crystal  case  method  remark  result
amorphous SiO₂ with a surface concentration of 1.4 free –OH sites/nm²  etch step (*O)3Si(OH) + HF(g) + NH3(g) → (*O)2SiF(OH) + *OH + NH3(g) (HF breaking the Si-O back bond, with NH3 as the proton's relay), at the Si that starts bonded to O at 1.62, O at 1.63, O at 1.65 and O at 1.66 Å, whose 1.66 Å bond breaks, 1.45 nm² cell  RPBE//r²SCAN+rVV10  r2SCAN+rVV10 missed its lab check on barriers; a higher saddle may lie on the way; one patch of a glass that a learned potential made; one site of one small amorphous model; the saddle covers only a later part of the step; the saddle may be that of another motion; the surface is metastable, as it has a lower form  energy barrier from the adsorbed reactants to the transition state 0.48 eV; transition-state energy minus the sum of the isolated reactant energies -0.30 eV
clean InN(0001) with a 2×2 In-adatom reconstruction  reaction Al(CH3)3(g) → Al(CH3)2* + CH3* (dissociative adsorption; Al(CH3)2 goes to the In rest atom and CH3 to the In adatom) at an adatom and the nearest rest atom (bare In and bare In), 1.30 nm² cell  HSE06-D3(BJ)//r²SCAN+rVV10  r2SCAN+rVV10 missed its lab check on barriers  E_act, greatest rise from an energy minimum to a first-order saddle point 0.22 eV; ΔE‡ measured from the infinitely separated reactants -1.34 eV; activation energy of the reverse reaction starting from an intermediate 0.13 eV; maximum uphill energy along the reaction pathway, from any state to any later one 0.22 eV
slab of Ge(110) whose top-layer atoms are each capped with one H  etch step (*Ge)(*GeH)2Ge• + CH2F2(g) → (*Ge)(*GeH)2GeF + CH2F(g) (the dangling bond taking F from CH2F2), 1.36 nm² cell  r²SCAN+rVV10  this method missed its lab check on barriers; semilocal DFT tends to lower or remove radicals' barriers  energy barrier from the adsorbed reactants to the transition state 1.18 eV; transition-state energy minus the sum of the isolated reactant energies 1.00 eV; reverse activation energy relative to the adsorbed products 0.86 eV; effective activation energy Ea,eff (largest rise from any state to any subsequent state, desorption included) 1.18 eV
LaF3(0001)  ligand transfer F* + SOCl2 → Cl* + SOFCl, which hands Cl to a top La atom (originally bonded to 9 F), 1.33 nm² cell  rev-vdW-DF2//r²SCAN+rVV10  r2SCAN+rVV10 missed its lab check on barriers; a lower path may exist  intrinsic activation energy (relative to the adsorbed reactant) 1.54 eV; relative energy of the transition state, with the separated reactants as zero 0.93 eV; reverse activation energy from the adsorbed products 1.40 eV; Ea,overall (largest rise from any state to a later one, incl. desorption) 1.54 eV